PdNi2 (space group Immm)
functional: EAM (force field)
shear modulus (Hill average): 50.88 GPa
Young's modulus (Hill average): 136.9 GPa
Poisson's ratio (Hill average): 0.345
longitudinal speed of sound in a polycrystal: 4.647 km/s
transverse speed of sound in a polycrystal: 2.258 km/s
elastic Debye temperature: 326.2 K

Sn3GeSi2N8 (space group Pm), -1.5% uniaxial strain along [010]
functional: optB88-vdW
remark: doubtful
hole mass (harmonic mean over directions): 1.512 m_e

Bi4CdTe7 (space group P-3m1)
functional: rev-vdW-DF2
bulk modulus: 34 GPa

Ga2InAlSb4 (space group P222)
functional: DFT (PBEsol)
energy of formation: 0.0 eV/atom